First-principles data

Crystal, Case, Theory, Remark, Q_Bader of Ir (ground state) [e], "Ir Bader charge (core-hole state, incl. hole charge) [e]"
adsorbate-free Ir(111), "surface Ir atom (bonded to 9 Ir, and to C of the adsorbate; 0.1 Å above the adsorbate-free surface's top heavy atom; one of 3 alike) beside the adsorbed product of the step Pt(MeCp)Me3 → C9H15Pt* + H* (Pt(MeCp)Me3 dissociates at a C-H bond of the ring's methyl), surface concentration Γ = 0.98 nm⁻²", r²SCAN on r²SCAN+rVV10 geometries, the product may have lower forms, 0.07, -0.11